First-principles data

Crystal; Space group; System; Theory; Remark; Result; experiment
CdSb; Pbca; -; DFT (LDA); -; "lattice constant a 6.388 Å; lattice constant b 8.158 Å; lattice constant c 8.469 Å; density 7.049 g/cm³; mean distance to the nearest neighbour 2.773 Å; shortest distance between two atoms 2.773 Å"; a = 6.47 Å (300 K, on the paper's own axes), density = 6.92 g/cm³ (300 K)
Zr2SnGeSi2N8; Pm; -; AM05; doubtful: it includes the strain energy of another functional's geometry; energy of mixing from Sn3GeSi2N8 and Zr3GeSi2N8 in the Pm structure -2.166 meV/atom; -
ScSn3; P63/mmc; (0001) surface, 11.3 Å film; r2SCAN+SOC; -; work function 3.86 eV; -
trigonal Ga3Al3PSb5; P3m1; neutral Ga vacancy (site 2 of 3), 36-atom cell; DFT-r2SCAN; doubtful: the moment doesn't fit the electron count, so bands are partly filled on this k-mesh; "net spin moment of the cell 0.821 μB; largest spin moment on one atom 0.071 μB"; -